| Formula | Space group | System | Theory | Remark | Formation energy [eV/atom] |
|---|---|---|---|---|---|
| NiAu4Zn3 | P4/mmm | - | DFT (r2SCAN) | - | -0.1 |
| Fe4NiAl3 | Cmmm, orthorhombic | - | MS-PBEl | doubtful: it includes the strain energy of another functional's geometry | -0.2 |
| CaAs | P-62m | - | PET-OMat-S (machine-learned potential) | - | -1.1 |
| Cu2Al2SSe3 | C2, monoclinic | - | MS-PBEl | doubtful: it includes the strain energy of another functional's geometry | -0.6 |
| Ca2Au3InGa4 | P-4m2 | - | hybrid DFT (HSE06) | doubtful: it includes the strain energy of another functional's geometry | -0.5 |
| WReSe2S2 | - | sheet | optB88-vdW | - | -0.4 |
| SrRh2As2 | P2_1/c, monoclinic | - | MACE-MPA-0 (machine-learned potential) | - | -0.8 |
| SrCo2PAs | I4mm, tetragonal | - | MACE-MPA-0 (machine-learned potential) | - | -0.7 |